DFT results

α-Al₂O₃, substitutional Mg impurity at the Al site adjacent to a substitutional La impurity at the Al site, lowest-energy structure taken separately for each charge; hybrid DFT (HSE06) (remark: not checked against measurements); formation energy relative to the unstrained crystal at -1.5% hydrostatic volume strain, charge -1, Fermi energy at the valence band edge 534 meV; formation energy relative to the unstrained crystal at +1.5% hydrostatic volume strain, charge -1, Fermi energy at the valence band edge -524 meV; E_form(ε_biax = -2%) − E_form(ε_biax = 0), (001) plane, q = -1, E_F = E_V 1443 meV; E_form(ε_biax = +2%) − E_form(ε_biax = 0), (001) plane, q = -1, E_F = E_V -1579 meV; formation enthalpy change of the defect in charge state -1 with uniaxial loading along [100] to -1% strain, preferred orientation, Fermi energy at the valence-band edge 233 meV; formation enthalpy change of the defect in charge state -1 with uniaxial loading along [100] to +1% strain, preferred orientation, Fermi energy at the valence-band edge -300 meV
2H-AlN, vacancy on the N sublattice adjacent to a substitutional Zr impurity at the Al site, charge -1, spin 1/2, about Cs symmetry, nucleus: Al with 4 N at 1.87 to 1.90 Å, 5.3 Å from the atom with the most spin, mean of 2 alike; DD-PBE0 on HSE06 geometries (remark: the sign means little, as η is near 1); ²⁷Al C_Q 2.13 MHz
ZnInGaO₄ (space group R3m), substitutional Sb impurity at the Zn site, ordered model, q = +2, S = 1/2; PBEsol (partly with r²SCAN force constants) + T-matrix (remark: not checked against measurements; the defect's scattering is probably a little low; a charged defect's resonance can depend on the cell's size; leaves out scattering by the defect's spin or reorientation; the real, disordered material conducts heat much less well); minimum resonant phonon-scattering frequency, sharp or broad, from the phase shifts δ(ω) 2.1 THz
initially bare rutile TiO2(110), after replacing 5.2 O per nm² by S, 1.15 nm² surface cell; r²SCAN+rVV10 (remark: sensitive to the slab's thickness); avg. Bader partial charge, added S on 3 Ti -0.94 e; average S–Ti bond length of added S bonded to 3 Ti 2.438 Å
6-layer stack of BN in Ab Bc Ab Ca Ab Bc stacking, bottom-up stacking notation, uppercase anions; DFT (LDA) (remark: not checked against measurements); ΔV (electrostatic potential averaged over atomic sites, layer 2 − layer 1, counted from the bottom) 157.5 mV; ΔV (electrostatic potential averaged over atomic sites, layer 3 − layer 2, counted from the bottom) -141.6 mV; ΔV (electrostatic potential averaged over atomic sites, layer 4 − layer 3, counted from the bottom) -142.8 mV; ΔV (electrostatic potential averaged over atomic sites, layer 5 − layer 4, counted from the bottom) 142.8 mV; ΔV (electrostatic potential averaged over atomic sites, layer 6 − layer 5, counted from the bottom) 131.3 mV
sinoite (Si₂N₂O), substitutional B impurity at the Si site adjacent to a substitutional Al impurity at the Si site, charge -1, spin 1/2, about C1 symmetry, nucleus: O with 1 B at 1.46 Å and 1 Si at 1.61 Å, 2.42 Å from the atom with the most spin; DD-PBE0 on HSE06 geometries; isotropic ¹⁷O hyperfine constant A_iso -26.4 MHz; ¹⁷O anisotropic HFCC A_aniso (A∥ = A_iso + 2A_aniso) -6.00 MHz; ¹⁷O nuclear quadrupole coupling e²Qq/h -6.61 MHz; Voronoi spin population of the atom 0.034 electrons
an adlayer of Cp on Rh(100), 1.16 nm² cell; r²SCAN+rVV10//rev-vdW-DF2 (remark: not checked against measurements); adsorbate formation energy averaged over the layer, 0.9 nm⁻², with chemical potentials set by CH₄(g) and H₂(g) 3.55 eV; adsorbate formation energy averaged over the layer, 1.7 nm⁻², with chemical potentials set by CH₄(g) and H₂(g) 3.59 eV; adsorbate formation energy averaged over the layer, 2.6 nm⁻², with chemical potentials set by CH₄(g) and H₂(g) 3.72 eV; adsorbate formation energy averaged over the layer, 3.4 nm⁻², with chemical potentials set by CH₄(g) and H₂(g) 3.79 eV
monoclinic HfO₂, Li interstitial adjacent to a substitutional Sc impurity at the Hf site, charge +1, spin 1/2, about C1 symmetry, nucleus: Hf with 7 O at 2.03 to 2.27 Å, 2.27 Å from the atom with the most spin; PBEsol on HSE06 geometries; Voronoi spin population of the atom -0.008 electrons
2H-WSe₂ (space group P6₃/mmc), substitutional N impurity at the Se site adjacent to a substitutional Cl impurity at the Se site, 2H polytype, at the measured lattice, charge 0, C3v symmetry, local vibrational mode: the highest of 3, 2-fold degenerate; RPBE; harmonic vibrational wavenumber 598 cm-1
Mg,Ta-codoped polar orthorhombic HfO₂ (Pca2₁) with 6.25% Mg and 12.5% Ta on the cation sites, mechanically free, single SQS configuration Hf₂₆Ta₄Mg₂O₆₄, uniform polarization flip, spacer layers turn polar and polar layers turn into spacers; r²SCAN+rVV10 (remark: not checked against measurements); transition-state energy for polarization switching, relative to the initial polar state 63.5 meV per formula unit; end-point energy difference of the switching path (final minus initial) at fixed dopant arrangement 1.6 meV per formula unit; c-axis spontaneous polarization, half the polarization change on switching 53.1 μC cm⁻²
periclase (MgO), substitutional Ga impurity at the Mg site adjacent to a substitutional Ga impurity at the Mg site, charge -1, spin 1/2, about C2h symmetry, nucleus: Ga with 5 O at 2.13 to 2.44 Å, part of the defect and with the most spin, mean of 2 alike; DD-PBE0 on HSE06 geometries (remark: this charge is never the stable one); e²qQ/h for ⁶⁹Ga 8.47 MHz; Voronoi spin population of the atom 0.261 electrons
α-cristobalite SiO₂(101) surface with 4.9 NH₂ groups per nm², etch step (*O)SiF3 + HF(g) + HF(g) → *OH + HF(g) + SiF4(g) (HF breaking the last Si-O back bond, with a second HF as the proton's relay; once the site has reacted with 2 HF), 1.63 nm² surface cell; HSE06-D3(BJ)//r²SCAN+rVV10 with a ωB97M-V cluster correction (remark: not checked against measurements; a proton is already shared or passed in the adsorbed state; other bonds change too; the surface is metastable, as it has a lower form); coadsorption energy E_coads of both reactant molecules (negative = bound) -1.40 eV
amorphous In-Zn oxide (In:Zn = 2:1), In atom (neighbours O at 2.05, 2.05, 2.13, 2.13 and 2.48 Å; nearest metal Zn at 3.21 Å; 3.12 Å from the defect) at interstitial H (charge +1; as a hydroxyl; nearest metals Zn at 2.3 Å, Zn at 2.4 Å, In at 2.7 Å, Zn at 2.9 Å and In at 2.9 Å); LAK ΔSCF on r²SCAN geometries (remark: not checked against measurements; a learned potential made the glass; without the cell's charged background, about 0.2 eV higher per unit of positive charge); E_B(In 3d) − ⟨E_B(In 3d, defect-free film)⟩ 0.05 eV
Si (space group Fd-3m), interstitial Co at the perfect 60° dislocation, Burgers vector 1/2⟨110⟩, line along ⟨110⟩, glide plane (111), core structure: glide set, with a 5/7 ring and its core atoms paired along the line, one defect per 15.4 Å of line; DFT (r2SCAN) (remark: this method missed its lab check; the clean dislocation would itself be charged); defect–dislocation binding energy for q = +1, positive for attraction 0.31 eV
amorphous In-Ga-Zn oxide (In:Ga:Zn = 2:1:2), In atom (bonded to 4 O; 3.42 Å from the defect) at interstitial H (charge -1; as H on metal; nearest metals Zn at 1.7 Å, Zn at 1.8 Å, In at 3.0 Å, Ga at 3.0 Å and In at 3.2 Å); LAK on r²SCAN geometries (remark: such values missed their lab check, which had only other elements; a learned potential made the glass; usually not the lowest form at this charge); indium-115 quadrupolar coupling C_Q -292 MHz
pristine Ir(111) slab, band of the rock of CH3 bonded to Si (the 3rd highest in wavenumber of 3 such; one mode per cell) at the reacting site after the step SiHMe3 → SiMe3* + H*, cell area 1.0 nm²; DFT (PBEsol) (remark: not checked against measurements; the product may have lower forms); I_IR per cell (E ⊥ surface) 0.0 km/mol